DFT results

1. cubic LaMgAl₄(311) (F-43m, no. 216): DFT-r2SCAN surface energy 0.80 J/m2
2. cubic LaY₁₅Au₁₆(331) (Fm-3m, no. 225): DFT-r2SCAN surface energy 1.12 J/m2
3. Ag8Ga7TiO16 (R-3m), (01-15) surface: DFT-r2SCAN surface energy 0.85 J/m2
4. cubic NaIn(111) (Fd-3m, no. 227): r²SCAN+rVV10 surface energy 0.49 J/m2
5. tetragonal WNi₆Zn(111) (P4/mmm, no. 123), spin-paired calculation: DFT-r2SCAN surface energy 2.65 J/m2
6. cubic TiRhSn(211) (F-43m, no. 216): DFT-r2SCAN surface energy 1.43 J/m2
7. monoclinic Sb₃AsTe₆(010) (Cm, no. 8): r²SCAN+D4 surface energy 0.36 J/m2
8. tetragonal Cs₂HgSiTe₄(100) (I-42m, no. 121): r²SCAN+rVV10 surface energy 0.28 J/m2
9. LaNiAs (P63/mmc), (10-14) surface, no spin: DFT-r2SCAN surface energy 1.04 J/m2
10. trigonal Ca₃Ga₃Ge₂TaO₁₄(11-21) (P321, no. 150): DFT-r2SCAN surface energy 1.07 J/m2
11. orthorhombic Ca₃Ni₂Ge₃(001) (Cmcm, no. 63), spin-paired calculation: DFT-PBEsol surface energy 0.83 J/m2
12. monoclinic Ge₃AsTe₆(20-3) (P2₁/m, no. 11): r²SCAN+D4 surface energy 0.23 J/m2
13. hexagonal Sc₃PdAl₃Ge₂(20-21) (P-62m, no. 189): r²SCAN+rVV10 surface energy 1.58 J/m2
14. LiTaO2 (P63/mmc), (0001) surface: DFT-r2SCAN (remark: may be polar) surface energy 2.17 J/m2
15. hexagonal LaNbGe₃(20-21) (P6₃/mmc, no. 194): r²SCAN+rVV10 surface energy 1.40 J/m2
16. orthorhombic SrSc₂Pt₃(301) (Pnma, no. 62): DFT-r2SCAN surface energy 1.05 J/m2